Crystal  Symmetry  Case  Functional  Remark  Result
amorphous SiO2 with 4.1 OH per nm²  -  reaction O-H* + Ru(EtCp)2 → O-Ru(EtCp)* + EtCpH (Ru(EtCp)2 = bis(ethylcyclopentadienyl)ruthenium) at a full inhibitor layer of trimethoxy(propyl)silane (bound by Si(nPr)(OMe)3 + H* → SiC5H13O2* + CH4O; 2.8 per nm²), 1.45 nm² cell  ωB97M-V//r2SCAN+rVV10  not checked against measurements; from a constrained structure, not a true saddle; one patch of a glass that a learned potential made; the slab has a lower form  apparent barrier (transition state vs. separated reactants) 6.09 eV; activation energy from the adsorbed state 6.82 eV
bare NiSi(010), in the setting Pnma, whose b is the shortest axis  -  HfCl4 adsorbed on a full inhibitor layer of (dimethylamino)trimethylsilane (bound by SiMe3(NMe2) → SiC5H14N* + ½ H2; 0.9 per nm²), 1.13 nm² cell  transition-state theory on optB88-vdW//r2SCAN+rVV10  not checked against measurements; the slab has a lower form; with estimated vibrations  activation energy of non-dissociative desorption at 250 °C (Arrhenius) 1.42 eV; log10 of the first-order rate constant for molecular desorption in s⁻¹ at 150 °C 1.1; log10 of the first-order rate constant for molecular desorption in s⁻¹ at 250 °C 4.3; log10 of the first-order rate constant for molecular desorption in s⁻¹ at 350 °C 6.5
fluorinated α-Al₂O₃(0001) (15.3 bridging F/nm²) with adsorbed C₂H₄  -  intact molecule, surface coverage 0.73 nm^-2  HSE06-D3//r2SCAN+rVV10  not checked against measurements  binding energy to the surface (negative if bound) -0.21 eV
V_O defect in the interface region of a-SiO₂ on a-InGaZnO₄, interface model 2  -  4.2 Å deep in the a-InGaZnO₄ layer measured from interface 1, bonded to 3 Ga  DFT-HSE06  one site in one model  M_tot (spin) for charge state +2 0.00 μB; d_min(Ga–Ga) across the vacancy, q = +2 3.34 angstrom
gas-phase reaction AlH2(OMe) → AlH3 + HCHO  -  -  PBE0-D3(BJ)  not checked against measurements  molar enthalpy of reaction, Δ_rH_m, at 298 K 229.4 kJ mol⁻¹; ΔS(298 K, 1 bar) for the reaction 131 J/(mol K)
amorphous InGaZnO₄ with a surface OH concentration of 6.9 per nm²  -  reaction O-SiH3* + H2O → O-SiH2(OH)* + H2 (co-reactant's ligand exchange; following O-H* + SiH3(NiPr2) → O-SiH3* + HNiPr2; the grafted Si is bonded to one O of the surface), 1.16 nm² supercell  HSE06-D3(BJ)//r2SCAN+rVV10  r2SCAN+rVV10 missed its lab check on barriers; a higher saddle may lie on the way; one patch of a glass that a learned potential made; the barrier may be largely the molecule's release from another site  activation barrier relative to the adsorbed state 1.52 eV; apparent activation energy (TS relative to the separated reactants) 0.46 eV; E_a,rev (from adsorbed products) 1.59 eV
an isolated pair of neutral Sc and Pt atoms  -  lowest electronic state found, spin-unrestricted  scalar-relativistic PBE0  unlike r2SCAN's  N_α − N_β at R = 0.45 Å 3
isolated neutral V–Ge atom pair  -  for the lowest state found, signed by the polarity of the germanium end  scalar-relativistic r2SCAN  -  electric dipole moment μ(r = 0.6 Å) -3.83 D; electric dipole moment μ(r = 0.7 Å) -4.31 D; electric dipole moment μ(r = 0.8 Å) -4.45 D; electric dipole moment μ(r = 0.9 Å) -5.09 D; electric dipole moment μ(r = 1 Å) -4.49 D; electric dipole moment μ(r = 1.1 Å) -1.35 D
S-covered Al(111) at a coverage of 1.2 S atoms/nm², starting from the clean surface  -  removal of one surface atom as Al(g), 0.83 nm² supercell  r2SCAN+rVV10  not checked against measurements; an upper bound  ΔE_rem (minimum over sites found, any ligands supplied by the surface) 4.48 eV
t-ZrO₂ (100) slab in vacuum (P42/nmc, 8 cation layers)  -  HCl adsorbed on both surfaces at 3 per 37 Å² each, indexed to lattice parameters 3.6, 3.6 and 5.2 Å  LDA on r2SCAN+rVV10 geometries  not checked against measurements; some molecules are loosely bound and turn easily; sensitive to the arrangement of H  unsigned vacuum potential jump ΔV_vac between opposite faces 0.00 eV
CH₂CCH₂* + O* → CH₂CCH* + OH* on Mo(111)  -  -  harmonic transition-state theory on RPBE//rev-vdW-DF2  -  log₁₀(k_1/s⁻¹), forward step, per site with θ = 1 for each adsorbed reactant, T = 200 °C 4.6; log₁₀(k_1/s⁻¹), forward step, per site with θ = 1 for each adsorbed reactant, T = 300 °C 6.1; log₁₀(k_1/s⁻¹), forward step, per site with θ = 1 for each adsorbed reactant, T = 400 °C 7.1; log10 of the reverse reaction rate per site in s⁻¹ at unit coverages and 300 °C 4.2
Ge(110)-H surface  -  reaction PH3(g) + H* → PH2* + H2(g) (exchange with a surface group; the two bonds swap partners) at a surface Ge atom, 1.36 nm² supercell  transition-state theory on rev-vdW-DF2//r2SCAN+rVV10  not checked against measurements  log10 of the reaction rate per free site in s⁻¹ from the gas at 1 Torr and 300 °C -12.6; log10 of the reaction rate per free site in s⁻¹ from the gas at 1 Torr and 400 °C -10.3; log10 of the reaction rate per free site in s⁻¹ from the gas at 1 Torr and 500 °C -8.5
gas-phase dissociative ionization e⁻ + BMe(NMe2) → B(NMe2) + CH3⁺ + 2 e⁻  -  -  r2SCAN-D4//ωB97X-D3(BJ)  not checked against measurements  thermodynamic threshold (T = 0 K) 13.24 eV
hydrogen-terminated silicon (110) with one hydrogen atom on every surface atom  -  band of the umbrella of CH3 bonded to Si (3 modes per cell) at the reacting site after the step Si-H* + SiMe3(NMe2) → Si-SiMe3* + HNMe2, 1.3 nm² surface cell  r2SCAN+rVV10  not checked against measurements; this method's intensities are noisy on Si and Ge, and weak ones by twofold or more; the product may have lower forms  IR intensity per cell from the dynamic dipole normal to the surface 6.5 km/mol
gaseous AlO2  -  name: aluminium dioxide  ωB97M-V//ωB97X-D3(BJ)  -  O 2p character of the excess-electron orbital in the relaxed anion 95 %; √⟨r²⟩ of the excess-electron orbital at the anion's equilibrium structure 1.6 angstrom
a-Si₃N₄ surface bearing 4.3 NH₂ groups and 4.3 NH groups per nm²  -  reaction [C5H7O2]* + Mo(CO)6 → [C5H7O2]Mo(CO)5* + CO at a full inhibitor layer of acetylacetone (enol) (bound by Hacac + NH2* → C5H7O2* + NH3; 3.4 per nm²), 1.16 nm² supercell, gas pressure 10 Pa  transition-state theory on ωB97M-V//r2SCAN+rVV10  not checked against measurements; its edge-sharing tetrahedra may be unusually reactive; one patch of a glass that a learned potential made; the slab has a lower form; with estimated vibrations  activation energy of the reaction from the adsorbed state, from the local Arrhenius slope at 250 °C 1.18 eV; log10 of the forward rate constant from the adsorbed state (s⁻¹) at 250 °C 1.8; log10 of the rate constant of the reverse reaction in s⁻¹ at 250 °C 9.1; log10 of the reaction probability per surface collision at 250 °C -10.5
RuF₅* + Al* → RuF₄* + AlF* on Ru(0001)  -  -  harmonic transition-state theory on r2SCAN+rVV10//rev-vdW-DF2  the same calculation in rev-vdW-DF2 missed its lab check on barriers; further bonds break past the saddle  log₁₀(k_1/s⁻¹), forward step, per site with θ = 1 for each adsorbed reactant, T = 200 °C 10.6; log₁₀(k_1/s⁻¹), forward step, per site with θ = 1 for each adsorbed reactant, T = 300 °C 11.0; log₁₀(k_1/s⁻¹), forward step, per site with θ = 1 for each adsorbed reactant, T = 400 °C 11.2; log10 of the reverse reaction rate per site in s⁻¹ at unit coverages and 300 °C -7.8
gas-phase silyl group transfer between Zn(C₂H₅)₂ and SiH₂Cl₂ producing Zn(SiHCl₂)(C₂H₅) and C₂H₆  -  -  ωB97X-D3(BJ)  -  activation entropy at 298 K and 1 bar relative to the separated reactants on the singlet surface -164.6 J/(mol K); ZPE contribution to ΔH‡ relative to the separated reactants on the singlet surface -6.0 kJ mol⁻¹
TaF₄ adspecies on the Si termination of TaSi₂(10-12)  -  -  RPBE//rev-vdW-DF2  the same calculation in rev-vdW-DF2 missed its lab check  ΔE_ads (negative for stable adsorption) -1.49 eV; energy of formation from Ta(s), HF(g) and H₂(g) -4.52 eV
Rh(cod)Cp adsorbed on Rh(111) precovered with 3.8 NH per nm²  -  1.57 nm² cell, cod: 1,5-cyclooctadiene  optB88-vdW//rev-vdW-DF2  the same calculation in rev-vdW-DF2 missed its lab check on clean surfaces; it binds differently on the clean surface  E_ads − E_ads(clean surface), positive if weaker 0.31 eV
the reaction CH3CHC* → CH2CHC* + H* on Si-terminated C54-TiSi2(111)  -  -  RPBE//rev-vdW-DF2  -  activation barrier relative to the adsorbed reactant 1.39 eV
gas-phase dissociative electron attachment e⁻ + GeMe3(OH) → GeMe3 + OH⁻  -  -  r2SCAN-D4//ωB97X-D3(BJ)  not checked against measurements  thermodynamic threshold (T = 0 K) 2.78 eV
the reaction CH3C(C)C(C)CH3* → 2 CH3CC* on Ru/Si-terminated CsCl-type RuSi(110)  -  -  r2SCAN+rVV10//rev-vdW-DF2  not checked against measurements  reaction energy for separately adsorbed reactants and products 0.96 eV
the reaction Mo(PF3)6* → Mo(PF3)5* + PF3* on Si-terminated hexagonal MoSi2(10-11)  -  -  RPBE//rev-vdW-DF2  this method puts whole depositions too far uphill  reaction energy for separately adsorbed reactants and products 0.53 eV
Ru_5 on clean rutile TiO₂(110)  -  not reacted with the substrate  r2SCAN+rVV10  this method missed its lab check; depends on the slab's thickness  energy of the heaped or upright form less the flat-lying form -1.14 eV
Si-terminated MnP-type RhSi(011) with B substituted for one Rh atom 3.3 Å below the surface  -  b < a < c setting, B relaxes off-site  rev-vdW-DF2  this method missed its lab check on pure metals  substitution energy E_sub with BH₃ gas minus 3/2 H₂ as the B reservoir and solid Rh as the Rh reservoir 2.37 eV
OH-terminated amorphous HfO₂ (6.7 OH nm⁻²)  -  reaction C6H5S* + H2O → PhSH + OH* at a full inhibitor layer of benzenethiol (bound by PhSH + OH* → C6H5S* + H2O; 4.2 per nm²), 1.19 nm² supercell, gas pressure 10 Pa  transition-state theory on r2SCAN+rVV10  this method missed its lab check on layers' densities and losses; one patch of a glass that a learned potential made; with estimated vibrations  E_a for desorption of the gaseous product (Arrhenius, 250 °C) 0.68 eV; log10 of the frequency factor for desorption of the gaseous product in s⁻¹ at 250 °C 16.9; log10[k_des(product) (s⁻¹)] at 250 °C 10.4
Se-site-doped 2H-MoSe₂ (P63/mmc) with an atomic ratio N/(Se + N) of 2.08% (6.7×10²⁰ cm⁻³)  -  layered bulk, neutral dopants in a periodic supercell, undoped r2SCAN+rVV10 lattice parameters, without SOC  TASK on r2SCAN+rVV10 geometries  not checked against measurements  calculated E_g (undoped host) 1.223 eV
cubic diamond (C)  -  substitutional O impurity (O_C), charge -1, spin 1/2, about Cs symmetry, nucleus: C with 3 C at 1.46 to 1.48 Å, 2.94 Å from the atom with the most spin  r2SCAN on HSE06 geometries  in a test radical the isotropic part was over 25% off the all-electron value  ¹³C isotropic hyperfine parameter a_iso 76.4 MHz; b(¹³C) (where A∥ = a + 2b) 23.0 MHz
rutile SnO₂  P4₂/mnm, no. 136  substitutional Al on the Sn site (Al_Sn), charge 0, spin 1/2, about C2v symmetry, nucleus: Sn with 6 O at 2.06 to 2.11 Å, 4.8 Å from the atom with the most spin  r2SCAN on HSE06 geometries  the isotropic part lacks core polarization  Fermi contact term of the ¹¹⁹Sn hyperfine interaction 15.9 MHz; anisotropic part (A∥ − a)/2 of the ¹¹⁹Sn hyperfine interaction 0.46 MHz
a-In–Ga–Zn–O with cation ratio In:Ga:Zn = 2:1:1  -  O atom (bonded to 1 In, 1 Ga and 1 Zn; 2.75 Å from the defect) at interstitial H (charge -1; as H on metal; nearest metals In at 1.8 Å, Ga at 2.6 Å, Zn at 2.7 Å, Zn at 2.7 Å and In at 2.7 Å)  DFT-r2SCAN  not checked against measurements; a learned potential made the glass; usually not the lowest form at this charge; includes a lasting rearrangement of the glass; without the cell's charged background, about 0.2 eV higher per unit of positive charge; with the core hole its sign may differ  O 1s BE shift (initial state only) vs. mean O BE of the defect-free film 0.00 eV; initial-state oxygen 1s core-electron binding energy minus that of the same atom without the defect -0.12 eV
reaction Ta(N(CH3)2)5* → Ta(CH3NCH2)(N(CH3)2)4* + H* on Al-terminated Al3Ta(110)  -  -  optB88-vdW//rev-vdW-DF2  this method puts whole depositions too far uphill  reaction energy for separately adsorbed reactants and products 0.02 eV